First-principles data

HgPt₄Pd₂Mg₅ in P4/mmm, #123
functional: r2SCAN meta-GGA
volume: 15.8 Å³/atom

Hf₄P₃N₂ in P6₃/mmc, #194
functional: r2SCAN meta-GGA
volume: 16.2 Å³/atom